Calculated properties

r2SCAN meta-GGA run on amorphous In-Ga-Zn oxide (In:Ga:Zn = 2:1:3), O atom (bonded to 1 In and 3 Zn; 3.44 Å from the defect) at an O vacancy holding one H (charge -1; as H on metal; the missing O was bonded to 2 In and 2 Zn; nearest metals Zn at 1.7 Å, In at 1.8 Å, Zn at 2.0 Å, In at 2.4 Å and In at 3.5 Å) (remark: such values missed their lab check; a learned potential made the glass; it may ionize in a larger cell; metals trap two of the electrons, and in HSE06 such forms are almost never as stable as charge +1) finished: C_Q(¹⁷O) = -2.60 MHz, asymmetry parameter of the nuclear quadrupole interaction = 0.48
r2SCAN meta-GGA run on beta-Si3N4, C–vacancy defect pair (CSi–VN), on N bonded to 3 Si at 1.73 Å on average, magnetization 0 μB per cell at charge +3 and 1 μB per cell at charge +2 (remark: one charge is never the lowest (negative U); the carrier changes its orbital on the way; from an extrapolated curve; such barriers missed their lab check, and real ones can be far lower) finished: activation barrier for capture of an electron at charge +3, Marcus model = 0.94 eV, activation barrier for capture of a hole at charge +2, Marcus model = 0.26 eV
PBEsol ΔSCF on r²SCAN+rVV10 geometries run on silicon (100) surface in the 2×1 reconstruction with one fluorine atom bonded to each dimer atom, C atom (bonded to 3 H and N; C-N 1.45 Å; one of 6 alike) of intact adsorbed Sn(NMe2)4, 0.85 nm⁻² coverage (remark: not checked against measurements; at best metastable, as a reacted form is lower) finished: C 1s core-electron binding energy shift (ΔCEBE) relative to C attached to 3 H and one N in gaseous Sn(N(CH3)2)4 = 0.88 eV
r2SCAN meta-GGA run on diamond-cubic Ge, Bi–P defect pair (BiGe–PGe), total magnetic moment 1 μB for q = +1 and 0 μB for q = 0 (remark: one charge is never the lowest (negative U); it has rearranged away from the named sites; one vibration describes it poorly; from an extrapolated curve; such values missed their lab check) finished: mean number of phonons emitted (Huang–Rhys factor) on relaxing in charge state +1 from the charge 0 geometry = 42, mean number of phonons emitted (Huang–Rhys factor) on relaxing in charge state 0 from the charge +1 geometry = 23
r²SCAN on HSE06 geometries run on 4H-SiC in P6_3mc, no. 186, Ge-for-Si substitution paired with a vanadium-for-Si substitution, 4H polytype, charge 0, spin 1/2, on the hexagonal site of Si and the quasi-cubic site of Si, about Cs symmetry, nucleus: Si with 4 C at 1.86 to 1.89 Å, 3.13 Å from the atom with the most spin, mean of 2 alike (remark: the isotropic part lacks core polarization) finished: ²⁹Si Fermi contact term = -29.3 MHz, ²⁹Si dipolar hyperfine coupling T (A∥ = a_iso + 2T) = -1.78 MHz
rev-vdW-DF2 run on HCl on Al/Rh-terminated RhAl(110) with 6.9 preadsorbed Cl atoms/nm², periodic surface cell of 1.01 square nanometres (remark: an adsorbed state may be short-lived) finished: nearest surface Al distance from adsorbate Cl = 2.49 angstrom, d(Cl–H) in the adsorbate = 1.43 angstrom
PBEsol on r²SCAN+rVV10 geometries run on anatase TiO2 with 1 W for Ti and 2 N for O in 16 formula units, lowest arrangement found, stress-free, space group Pm, the ideal anatase cell's axes a ≤ b (remark: not checked against measurements) finished: site-averaged aa component of the O Born effective charge tensor = -3.44 e, ⟨Z*_bb⟩ of O = -3.12 e, mean Born effective charge Z*_cc of O = -2.89 e, site-averaged aa component of the N Born effective charge tensor = -1.06 e, ⟨Z*_bb⟩ of N = -5.63 e, mean Born effective charge Z*_cc of N = -2.69 e
r²SCAN+rVV10 run on amorphous SnO2 network, one Ne atom, at one cell's bottleneck, in a ring of 5 Sn and 5 O atoms, centred 1.67 Å from the nearest atom of the undisturbed glass, closest contact Ne to O 2.22 Å, at the transition state (remark: a learned potential made the glass) finished: harmonic wavenumber ν̃ of the highest-frequency guest mode in a rigid glass matrix = 400 cm^-1, harmonic wavenumber ν̃ of the 2nd highest guest mode in a rigid glass matrix = 270 cm^-1
r2SCAN meta-GGA run on amorphous HfO2 with 6.7 OH per nm², then modified (OH replaced by F: 1.7 per nm²), recoil ejection of HfF from the surface, kick along the outward normal to the group HfF as a whole, which has 5 Hf-O bonds to the surface and whose Hf lies 3.22 Å below the highest atom, 1.19 nm² cell at 0 K (remark: a learned potential made the glass) finished: mean Hf-O bond length between it and the substrate before the kick = 2.12 angstrom, intragroup Hf-F bond length before the kick = 1.95 angstrom, sum of Bader charges over the group's atoms prior to recoil = 1.92 e, q_Bader of the kicked Hf (before the kick) = 2.65 e, average QTAIM charge of the O atoms directly bonded to it before the impulse = -1.31 e
DD-r²SCAN + one-dimensional multiphonon theory with HSE06 coupling run on wurtzite GaN in P63mc, Be on Ga's site next to a vacancy of N, net spin 0 μB at charge +2 and 1 μB at charge +1 (remark: one charge is never the lowest (negative U); from an extrapolated curve; other routes probably dominate; such values missed their lab check badly, and real capture can be far faster) finished: direct NMP electron capture cross section, 300 K, charge state +2 = 1.6e-17 cm²
rev-vdW-DF2 run on SiCl3CH2CHCH2* → SiCl2CH2CHCH2* + Cl* on Co/Si-terminated CoSi2(110) (remark: this method missed its lab check) finished: barrier height from the adsorbed reactant to the transition state = 0.55 eV, apparent activation barrier, referenced to the gas-phase reactant = -0.84 eV
r²SCAN on r²SCAN+rVV10 geometries run on a free-standing (110) film of 4 cation layers cut from non-polar orthorhombic (Pbcn) ZrO2, indexed on a 5.0 × 5.6 × 5.2 Å cell, with 2 H2O taken up on each face per 39 Å² cell (remark: the same calculation in r2SCAN+rVV10 missed its lab check; the Pbcn crystal isn't quite a minimum; the bare film is only metastable; it may have no barrier to the lower form; only metastable) finished: integral adsorption energy per H2O, starting from the uncovered film (negative for exothermic uptake) = -1.824 eV
r²SCAN+rVV10 run on HBr adsorbed on bare InAs(110), coverage 0.64 per nm², intact (remark: at best metastable, as a reacted form is lower in r2SCAN+rVV10) finished: minimum Br-In distance between adsorbate Br and surface In = 3.11 angstrom, largest adsorption-induced change in Br-H bond length = 0.010 angstrom
r²SCAN+rVV10 run on layered hexagonal GaN doped with 33.3 cat% Gd, held flat, epitaxially strained to the (0001) plane of the wurtzite phase at 0% biaxial strain, single Ga32Gd16N48 SQS finished: cell volume per cation = 26.74 Å3, axial ratio = 1.565, in-plane film stress, averaged over the two in-plane directions (tensile > 0) = -11.2 GPa
r²SCAN+rVV10 run on otherwise unpassivated In0.5Ga0.5As(110) surface, reaction H* + H* → H2(g) (recombinative desorption) at two bonded surface atoms (Ga-H and As-H), 1.46 nm² simulation cell (remark: this method missed its lab check on barriers; a higher saddle may lie on the way; one random arrangement of the alloy) finished: E_a = 1.31 eV, reverse activation energy from the adsorbed products = 1.31 eV
ωB97M-V/SMD//B3LYP-D4 with 12 explicit outer waters plus a DLPNO-CCSD(T) correction found without them run on coupled transfer of 2 e⁻ and 2 H⁺ to the [GeF2(OH)3]⁻ anion in water to form [GeF2(OH)]⁻ plus 2 H2O (remark: the method's mean absolute error on like measurements is 0.08 V) finished: standard electrode potential vs SHE = -0.16 V
LAK on r²SCAN geometries run on amorphous phase of In-Ga-Zn-O with 1:4:1 cation stoichiometry, Ga atom (bonded to 4 O; 2.93 Å from the defect) at interstitial H (charge -1; as H on metal; nearest metals Zn at 1.7 Å, In at 1.8 Å, Ga at 2.8 Å, Ga at 2.9 Å and Ga at 3.4 Å) (remark: such values missed their lab check; a learned potential made the glass; usually not the lowest form at this charge; the sign means little, as η is near 1) finished: ⁷¹Ga quadrupole coupling C_Q (eQV_zz/h) = 17.4 MHz
r2SCAN meta-GGA run on an extra Ir atom in borosilicate glass with four B to 15 Si, charge +1, mean over cells' lowest sites (remark: this method missed its lab check; the glass is a bond-switching model) finished: minimum interatomic distance to Ir = 2.09 angstrom
HSE06 hybrid DFT run on ZrSiO4 in I41/amd, F on O's site next to a vacancy of Zr, charge 0, spin 1/2, about C1 symmetry, nucleus: F with 1 Si at 1.62 Å and 1 Zr at 2.48 Å, part of the defect, 3.17 Å from the atom with the most spin (remark: this charge is never the stable one; in a test radical the isotropic part was over 25% off the all-electron value) finished: Fermi contact hyperfine constant for ¹⁹F = -0.40 MHz, ¹⁹F axial hyperfine parameter (A∥ − a_iso)/2 = 2.77 MHz
RPBE//rev-vdW-DF2 run on dissociation of Al(CH3CH(CH2)CH3)2(acac)* into Al(CH3CH(CH2)CH3)(acac)* and CH3CH(CH2)CH3* on Al/Ru-terminated RuAl(110), acac: acetylacetonate (remark: this method puts whole depositions too far uphill) finished: reaction energy E_rxn, non-interacting separate adsorbates = -0.51 eV
r2SCAN meta-GGA run on alpha-quartz SiO2 in P3221, S on O's site next to interstitial F, charge +1, C1 symmetry, atom: the defect's F, with 1 S, 7 O and 4 Si as neighbours finished: Einstein wavenumber ν̃_E in the stiffest direction with the remaining atoms held fixed = 654 cm^-1, ν̃_E (intermediate-stiffness axis, all other atoms fixed) = 310 cm^-1, lowest vibrational wavenumber from the single-atom partial Hessian (all other atoms frozen) = 256 cm^-1
r²SCAN+rVV10 run on amorphous Ta2O5 with an areal OH density of 4.7 groups/nm², reaction O-H* + O-AlEt2* → (O)2AlEt* + C2H6 (later ligand exchange; following O-H* + AlEt3 → O-AlEt2* + C2H6; the grafted Al is bonded to one O and one OH of the surface), 1.27 nm² simulation cell (remark: one patch of a glass that a learned potential made) finished: ΔZPE‡ = -0.10 eV, zero-point energy correction to the reaction energy to the separated products = 0.00 eV
r²SCAN+rVV10//rev-vdW-DF2 run on the reaction cyclo[CCHCHCHCH]* → CHCHCHCHC* on Al/Cu-terminated θ-CuAl2(101) (remark: the same calculation in rev-vdW-DF2 missed its lab check) finished: barrier height from the adsorbed reactant to the transition state = 1.51 eV
r²SCAN+rVV10 run on a-InGaZnO4 with 6.9 surface OH sites per nm², band of the twist of SiH2 bonded to N and O (one mode per cell) at the reacting site before the step O-SiH2(NEt2)* + H2O → O-SiH2(OH)* + HNEt2 (earlier: SiH2(NEt2)2 binds at O-H and loses NEt2 as HNEt2), slab model with a cell area of 1.2 nm² (remark: such values missed their lab check in r2SCAN+rVV10; one small patch, and a learned potential made the glass) finished: harmonic vibrational wavenumber ν̃ = 840 cm^-1
rev-vdW-DF2 run on surface step SiH3CH3* → CH3* + SiH3* on Si-terminated tetragonal WSi2(112) with a preadsorbed O coverage of 12.9 nm⁻², periodic surface cell of 1.24 square nanometres (remark: not checked against measurements; the surface itself rearranges; may include a further rebuilding of the surface) finished: reaction energy E_rxn, non-interacting separate adsorbates = 0.06 eV
r2SCAN meta-GGA run on a-InGaO (In:Ga = 2:1), O atom (bonded to 3 In and 1 Ga; 3.10 Å from the defect) at interstitial H (charge +1; as a hydroxyl; nearest metals In at 2.5 Å, In at 2.5 Å, In at 2.8 Å, In at 3.0 Å and In at 3.1 Å) (remark: such values missed their lab check; a learned potential made the glass; the sign means little, as η is near 1) finished: C_Q(¹⁷O) = 2.87 MHz, asymmetry parameter of the nuclear quadrupole interaction = 0.96
RPBE run on stepped Ta(110) surface with a single Al adatom at a close-packed step (remark: the same calculation in r2SCAN+rVV10 missed its lab check on metal adatoms) finished: E_ads at the step foot (vs. free atom, negative = bound) = -4.016 eV
r²SCAN+rVV10 run on a free-standing (100) film of 8 cation layers cut from tetragonal (P42/nmc) Hf0.5Zr0.5O2, indexed on a 3.6 × 3.6 × 5.2 Å cell, Hf and Zr in alternate planes, with 3 H2O taken up on each face per 37 Å² cell (remark: this method missed its lab check; the bare film is only metastable; it may have no barrier to the lower form; only metastable) finished: integral adsorption energy per H2O, starting from the uncovered film (negative for exothermic uptake) = -1.592 eV
(RPA+rSE)@PBEsol//r²SCAN+rVV10 run on diamond(111), with one H on each top C atom, after adsorbing 2.3 O per nm², reaction H2O(g) → O(surface) + H2(g), in-plane supercell area: 0.88 nm2 (remark: r2SCAN+rVV10 missed its lab check on metals) finished: integral reaction energy at this coverage, averaged from zero coverage = 0.65 eV
LAK ΔSCF on r²SCAN geometries run on amorphous phase of In-Ga-Zn-O with 10:1:1 cation stoichiometry, nearest metal to an H on metal at an O vacancy holding one H (charge +1) (remark: not checked against measurements; a learned potential made the glass; some sites aren't minima in HSE06) finished: 1σ spread of the Ga 2p core-level binding-energy shift over 6 sites where that atom is Ga = 0.29 eV
harmonic transition-state theory on optB88-vdW//rev-vdW-DF2 run on elementary step SiH2Cl2* → SiH2Cl* + Cl* on the Co/Si-terminated CoSi(100) surface precovered by 1.3 iPr-amd nm⁻², 1.56 nm² cell, iPr-amd: N,N'-diisopropylacetamidinate (remark: the same calculation in rev-vdW-DF2 missed its lab check on clean surfaces' barriers; it may split as it lands; the barrier may be too high, as the path starts above the reactants' lowest state) finished: log10(k_1/s⁻¹), forward step, T = 200 °C = 6.2, log10(k_1/s⁻¹), forward step, T = 300 °C = 7.4, log10(k_1/s⁻¹), forward step, T = 400 °C = 8.3
r2SCAN meta-GGA run on iridium interstitial in amorphous GeO2, charge state +1, averaged over cells (remark: a learned potential made the glass; a saddle is unconfirmed) finished: q_Bader(Ir) at the migration saddle = 0.69 e, total magnetisation at the diffusion saddle point = 0.0 μB, minimum Ir–neighbour separation at the saddle point of the migration path = 2.00 angstrom, glass strain energy at the top of the migration barrier = 5.14 eV